## an O vacancy with 2 N in place of 2 O beside it near the interface of amorphous Al2O3 on amorphous SiO2, 0.6 Å into the amorphous Al2O3 from interface 1
TASK results
remark: one site in one model; a metastable level in HSE06; involves a charge at which two N have bonded as N2 or its anion; the defect moves or rebonds away from this site; a nearby site is lower; a lower state of another sort isn't counted; includes a wider rearrangement of the stack; an unsure charge correction; the same calculation in HSE06 missed its lab check
Fermi level above the amorphous Al2O3 VBM at which charge states +3 and +2 have equal formation energy: 1.12 eV

## Ga vacancy near the Al2O3/As-terminated In0.5Ga0.5As(001) interface, 5.4 Å into the In0.5Ga0.5As from interface 1, the upper As-terminated (001) face of In0.5Ga0.5As against Al2O3, at a site bonded to 4 As
HSE results
remark: one site in one model; one charge is only metastable; the defect moves or rebonds away from this site; this method missed its lab check
Fermi level above the amorphous Al2O3 VBM at which charge states +2 and +1 have equal formation energy: 3.75 eV
conduction band minimum of amorphous Al2O3 minus the (+2/+1) charge transition level: 1.69 eV
trap energy ET − EV for the +1/-3 transition, with respect to the In0.5Ga0.5As valence band: 0.58 eV
EC − Et (+1/-3, In0.5Ga0.5As): -0.06 eV
Fermi level above the amorphous Al2O3 VBM at which charge states +1 and -3 have equal formation energy: 4.65 eV
conduction band minimum of amorphous Al2O3 minus the (+1/-3) charge transition level: 0.79 eV